Calculations on MgB2O(OH)6 (P42/n) with r2SCAN yield an energy above the convex hull of 0.0 meV/atom, a cohesive energy of 4.81 eV per atom and a calculated density of 2.32 g/cc. In the lab, MgB2O(OH)6 (pinnoite, P42) shows a density of 2.2 g/cm³.